Simulation summary

Calculations on La<sub>6</sub>NiRuIn<sub>2</sub> [R-3, no. 148] with r²SCAN yield a field gradient Vzz (La) of 9.60 ×10²¹ V/m², a field gradient's asymmetry (La) of 0.33, a quadrupole coupling size (La) of 47.8 MHz, a highest NQR line (La) of 10.1 MHz, a field gradient Vzz (Ru) of 0.80 ×10²¹ V/m² and a field gradient's asymmetry (Ru) of 0.02.